Simulation summary

According to r2SCAN, interstitial H near the a-HfO2/a-In3GaZn2O8 interface (amorphous In3GaZn2O8 layer, 3.0 Å away from interface 1, bonded to 1 oxygen when the charge is +1, and to 1 gallium and 1 indium when it is -1) (remark: one site in one model; one charge is only metastable; the same calculation in HSE06 missed its lab check) has a defect level (+1/0) above EV of a-In3GaZn2O8 of 4.08 eV and a defect level (+1/-1) above EV of a-In3GaZn2O8 of 2.33 eV.

At the RPBE level, tungsten solute at the Σ9 (114)[1-10] coincidence-site-lattice symmetric tilt boundary in bcc molybdenum (1 solute atom per 0.84 nm²) (remark: only its sign in r2SCAN was checked against measurements) shows a free-surface minus interface segregation energy per solute atom (Rice-Wang, negative = embrittling), with the most stable site on either fracture surface of -0.02 eV.

At the RPBE//rev-vdW-DF2 level, the reaction CNH2* → NH2* + C* on Si-terminated IrSi(011) (axes b < a < c) shows an activation energy from the adsorbed reactant of 1.35 eV.

At the HSE06 on r²SCAN+rVV10 geometries level, polar Pca2₁ Hf0.5Zr0.5O2 containing La on 6.25% of cation sites together with compensating O-site vacancies on 1.56% of O sites (+3% biaxial strain relative to the polar phase's (001) plane, lowest-energy orientation for this phase, one Hf15Zr15La2O63 SQS cell) (remark: not checked against measurements) shows a highest occupied state relative to that of the polar Pca2_1 film (anion alignment) of -0.03 eV and a CBM relative to the polar Pca21 film's CBM, anion-aligned of 0.11 eV.

At the rev-vdW-DF2 level, CH2NH adspecies on the Si termination of Mo3Si(110) shows a ΔE_ZPE,ads of 0.09 eV, a net QTAIM charge on the adsorbate of -0.83 e, a ΔΦ upon adsorption (1 adsorbate per 1.35 nm²) of -0.22 eV and a maximum harmonic vibrational wavenumber of the adsorbate of 3319 cm^-1.

At the transition-state theory on rev-vdW-DF2//r²SCAN+rVV10 level, the etch step (*Ge)(*GeH)2GeH + HF(g) + HF(g) → (*Ge)(*GeH)2GeF + HF(g) + H2(g) (HF replacing H, with a second HF as the proton's relay) on Ge(110), with one H on each top Ge atom (1.36 nm² cell) (remark: r2SCAN+rVV10 missed its lab check on barriers) shows a base-10 logarithm of the first-order rate constant in s⁻¹ for reaction of the adsorbed reactant at 25 °C of -4.3, a base-10 logarithm of the first-order rate constant in s⁻¹ for reaction of the adsorbed reactant at 250 °C of 2.5 and a base-10 logarithm of the first-order rate constant in s⁻¹ for reaction of the adsorbed reactant at 600 °C of 6.0.

At the r2SCAN level, Co substituting for Al at the Σ3 (112)[1-10] symmetric tilt grain boundary in CsCl-type RuAl (substituting on the most compressed Al site, one solute atom per 0.87 nm²) (remark: not checked against measurements; the host has moments that may be an artifact) shows a solute binding energy relative to a substitutional site in bulk RuAl, negative if bound of -0.08 eV.

At the r²SCAN with semicore states level, an In atom (bonded to 5 O at 2.03 to 2.21 Å) in low-density amorphous InGaZnO4 (4.75 g/cm³) (non-defective cell, melt-quench realization 8) (remark: such values missed their lab check, which had only other elements; a learned potential made the glass) shows a ¹¹⁵In NQCC (C_Q) of -272 MHz.